First-principles data

La3YAl2 (Pmc21, orthorhombic) by r2SCAN -> lanthanum 5d occupation number per atom 2.3, La 5d-band center vs. EF (occupied states) -1.44 eV, lanthanum 4f occupation number per atom 0.1, La 4f-band center vs. EF (occupied states) -0.87 eV, yttrium 4d occupation number per atom 1.9, Y 4d-band center vs. EF (occupied states) -1.35 eV